First-principles data

Task: estimate the r²SCAN+rVV10 shifted to the HSE06 gap result for In7Br9 [Pa-3].
Answer: direct-transition absorption coefficient α(589 nm) 0.00 per μm and ideal solar conversion efficiency of a 0.5 micron thick PV cell without phonon-assisted absorption 12.0 %

Task: estimate the r²SCAN+U+rVV10 result for CuMn₃O₈ [R3̄m].
Answer: absolute value of the nuclear quadrupole coupling constant of manganese 16.6 MHz and highest ν_NQR(Mn) 4.98 MHz

Task: estimate the DFT (r2SCAN) result for La₃O₃Cl [R3̄].
Answer: net magnetization 0.00 μB per atom

Q: What does r²SCAN+rVV10 give for HgF [I4/mmm]?
A: The pressure coefficient of the band gap dE_g/dP is -155 meV/GPa, the calculated volume deformation potential of the band gap a_V is 6.78 eV, the calculated change in the smallest direct energy gap per unit volumetric strain is 0.81 eV and the bulk modulus under hydrostatic loading is 43.7 GPa.

Task: estimate the DFT (r2SCAN) result for KSrAsO₄·8H₂O [I4₁md].
Answer: mean atomic volume 9.6 A^3/atom

Task: estimate the hybrid DFT (HSE06) result for Na₂MnNpSe₄ [P2/m].
Answer: calculated direct gap E_g^dir 1.66 eV

Q: What does r²SCAN+U give for CaCrF₄ [I4/mcm]?
A: The N_v at room temperature is 1.8e+21 per cm³ and the E(VB) − E(VB−1) in the spin channel of the valence-band maximum is 0.00 eV.

Task: estimate the DFT (r2SCAN) result for Y2Ir2Cu [Immm].
Answer: average Bader charge of Y 1.69 e, average Bader charge of Ir -1.59 e and average Bader charge of Cu -0.20 e

Q: What does hybrid DFT (HSE06) give for Na2LiMoCl6 [R3]?
A: The calculated bandgap is 3.66 eV.

Q: What does DFT (r2SCAN) give for NbPS [Immm]?
A: The average Bader charge of Nb is 1.64 e, the average Bader charge of P is -0.70 e and the average Bader charge of S is -0.94 e.

Q: What does DFT (r2SCAN) give for MgAg3Au2 [R32]?
A: The elastic stiffness constant C11 is 164 GPa, the elastic stiffness constant C12 is 101 GPa, the elastic stiffness constant C13 is 70.9 GPa, the elastic stiffness constant C33 is 168 GPa, the elastic stiffness constant C44 is 22.4 GPa and the elastic stiffness constant C14 is 0.4 GPa.

Task: estimate the r²SCAN+rVV10 result for CsLiThS₃ [Cmcm].
Answer: sulfur 3p band centre (filled states only, valence band top at zero) -1.13 eV